Simulation summary

| formula | symmetry | case | method | remark | mean electron effective mass [electron masses] | lab value |
|---|---|---|---|---|---|---|
| ordered Ba₁.₅Sr₀.₅NBr | Pm | - | GLLB-SC | doubtful | 0.63 | - |
| CuCl | F-43m | on the lattice of CuBr | DFT-PBEsol | doubtful: the gap is so narrow that the bands may be inverted | 0.17 | unstrained CuCl (cubic (Td), F-43m): electron mass 0.4 m_e (single crystal) |
| scheelite-type ZrSiO₄ | - | - | DFT-PBEsol | doubtful | 3.44 | - |
| ordered Ge₀.₂₅Si₀.₇₅ | P3m1 | biaxial ε_∥ = +1.6%, (0001) plane | DFT-r2SCAN | - | 0.28 | - |
| O3-LiCoO₂ | - | - | WC | - | 1.51 | - |
| sellaite (MgF₂) | - | ε_[001] = -1%, uniaxial | PBEsol+D3 | - | 0.52 | - |
| ZnTe | F-43m | at 2 GPa | PBE+U | - | 0.10 | ZnTe (F-43m) at ambient pressure: electron mass 0.12 m_e (weighted average over directions) |
| rock-salt CsH | Fm3̄m | - | rSCAN | - | 0.46 | - |